titanium silicide (TiSi) (Pnma, #62), substitutional vanadium impurity at the Si site, element-rich limits at μi = μi(pure element) or where a vacancy formation energy reaches zero, other compounds neglected | PBEsol on r2SCAN geometries (remark: not checked against measurements) | dissolution energy of V from bulk V (Ti-rich) 1.01 eV | dissolution energy of V from bulk V (Si-rich) 2.72 eV